{"compound": "clean rutile GeO2(110) slab", "system": "ordered monolayer of the amine C4H11N (R-NH2 → RNH2*, R = butyl), coverage 3.74 molecules nm⁻², 2 per surface cell", "method": "rev-vdW-DF2", "remark": "this kind of calculation missed its lab check; sensitive to the slab's thickness; such tilts were far too large", "average chain tilt angle with respect to the surface normal [deg]": 50}
{"compound": "bare GaN(10-10)", "system": "ordered monolayer of the sulfonic acid C18H38O3S (R-SO3H → RSO3* + H*, R = octadecyl, H* on a surface anion), 4.06 molecules per nm², 2 per cell", "method": "rev-vdW-DF2", "remark": "this kind of calculation missed its lab check; such tilts were far too large", "average chain tilt angle with respect to the surface normal [deg]": 45.5}